DFT results

With r²SCAN+rVV10, we obtain for the reaction O-H* + O-Ga(NMe2)2* → (O)2Ga(NMe2)* + HNMe2 (later ligand exchange; following O-H* + Ga(NMe2)3 → O-Ga(NMe2)2* + HNMe2; the grafted Ga is bonded to one O and one OH of the surface) on amorphous SiO2 with 4.1 OH per nm² (1.45 nm² cell) (remark: one patch of a glass that a learned potential made; the starting surface has a lower form) a highest occupied level of the slab (before the step, relative to vacuum) of -4.95 eV, a lowest unoccupied level of the slab (before the step, relative to vacuum) of -1.74 eV and a change in the cell's outward dipole (at the transition state, from the surface before the step) of 0.49 e Å.

With r²SCAN+rVV10, we obtain for the etch step CH3Cl(g) → CH3 (on 1 Ge) + Cl (on 1 Si) (CH3Cl breaking its C-Cl bond) on bare p(2×2)-reconstructed Si₀.₅Ge₀.₅(100) with buckled dimers (1.22 nm² cell) (remark: its k-points omit Γ, so the gap may be too wide; one random arrangement of the alloy) a highest occupied level of the slab (before the step, relative to vacuum) of -5.29 eV and a lowest unoccupied level of the slab (before the step, relative to vacuum) of -4.72 eV.

Calculations on the reaction N-SiH2I* + NH2 → N-SiH2(NH2)* + I (ligand's substitution by a radical; following N-H* + SiH2I2 → N-SiH2I* + HI; the grafted Si is bonded to one NH of the surface) on β-Si₃N₄(0001) with respective NH₂ and NH surface densities of 6.0 and 6.0 nm⁻² (1.50 nm² cell) with r²SCAN+rVV10 (remark: the products apart lie too high, without the free I atom's spin-orbit coupling) yield a highest occupied level of the slab (after the step, with any gaseous product gone, relative to vacuum) of -4.29 eV and a lowest unoccupied level of the slab (after the step, with any gaseous product gone, relative to vacuum) of -0.53 eV.

With r²SCAN+rVV10, we obtain for the reaction O-H* + MoO2Cl2 → O-MoO2Cl* + HCl (first ligand exchange) on hydroxylated m-HfO₂(1̄11) with 2.3 terminal OH, 2.3 bridging OH and 2.3 H₂O per nm² (1.31 nm² cell) (remark: other bonds change too) a highest occupied level of the slab (after the step, with any gaseous product gone, relative to vacuum) of -6.95 eV, a lowest unoccupied level of the slab (after the step, with any gaseous product gone, relative to vacuum) of -4.21 eV and a change in the cell's outward dipole (after the step, with any gaseous product gone, from the surface before the step) of -0.29 e Å.

Calculations on the etch step (*Ge)GeF3 + H2O(g) → *GeH + GeF3(OH)(g) (H2O breaking the last Ge-Ge back bond; once the site has reacted with 2 F2) on (100) germanium with a 2×1 dimer reconstruction and every dimer atom singly F-terminated (1.28 nm² cell) with r²SCAN+rVV10 (remark: its k-points omit Γ, so the gap may be too wide) yield a highest occupied level of the slab (before the step, relative to vacuum) of -7.50 eV and a lowest unoccupied level of the slab (before the step, relative to vacuum) of -6.06 eV.

With r²SCAN+rVV10, we obtain for the reaction Si-H* + SiMe3(NHSiMe3) → Si-NHSiMe3* + SiHMe3 (ligand's swap with surface hydrogen) on H:Si(100)-2×1 with both atoms of every dimer singly terminated (1.18 nm² cell) (remark: its k-points omit Γ, so the gap may be too wide) a highest occupied level of the slab (before the step, relative to vacuum) of -5.25 eV, a lowest unoccupied level of the slab (before the step, relative to vacuum) of -3.56 eV and a highest occupied level of the slab (after the step, with any gaseous product gone, relative to vacuum) of -4.84 eV.